Calculated properties

1. MnTaB4 (space group No. 191), substitutional Cr impurity at the Mn site (Cr(Mn)), substitution level 1/8: DFT-PBEsol DOS within ~0.4 eV of EF 0.284 states/eV per atom, near-EF spin polarization 7.78 %, cell spin magnetic moment 0.221 μ_B, maximum spin magnetic moment on a single atom 2.073 μ_B
2. K2NiF4-type CrSr2O4, (001) face, 6.3 Å slab: DFT (LDA) magnetic moment per atom 0.26 μB per atom